Computed values

## SnVTiC (P-3m1, #164)
DFT-r2SCAN results
reflection dip wavelength λ_dip: 560 nm
reflectivity at the dip wavelength: 44 %

## In6Cu6Zr (Immm, #71)
DFT-r2SCAN results
reflection dip wavelength λ_dip: 610 nm
reflectivity at the dip wavelength: 55 %

## AuTaTi2 (P4/mmm, #123)
DFT-r2SCAN results
reflection dip wavelength λ_dip: 410 nm
reflectivity at the dip wavelength: 47 %

## LaMg6Si2 (P4/mmm)
DFT-r2SCAN results
reflection dip wavelength λ_dip: 690 nm
reflectivity at the dip wavelength: 64 %

## Be8RuMo3 (P3m1, #156)
DFT-r2SCAN results
reflection dip wavelength λ_dip: 570 nm
reflectivity at the dip wavelength: 55 %

## Ir3RuZr2Si4 (P-4m2, #115)
DFT-r2SCAN results
reflection dip wavelength λ_dip: 700 nm
reflectivity at the dip wavelength: 40 %

## Ga2Ru3Mn (Cmmm, #65)
DFT-r2SCAN results
reflection dip wavelength λ_dip: 550 nm
reflectivity at the dip wavelength: 44 %

## GaZn5Ir2 (Immm, #71)
DFT-r2SCAN results
reflection dip wavelength λ_dip: 440 nm
reflectivity at the dip wavelength: 43 %

## Ti4GaC2Bi (P-6m2, #187)
DFT-r2SCAN results
reflection dip wavelength λ_dip: 470 nm
reflectivity at the dip wavelength: 41 %

## Sr4Bi3 (I-43d)
r2SCAN+rVV10 results
reflection dip wavelength λ_dip: 410 nm
reflectivity at the dip wavelength: 33 %

## RuFe4Mn (F-43m, #216)
DFT-r2SCAN results
reflection dip wavelength λ_dip: 690 nm
reflectivity at the dip wavelength: 55 %

## Ni2Fe4GeSi (P-4m2, #115)
DFT-r2SCAN results
reflection dip wavelength λ_dip: 720 nm
reflectivity at the dip wavelength: 50 %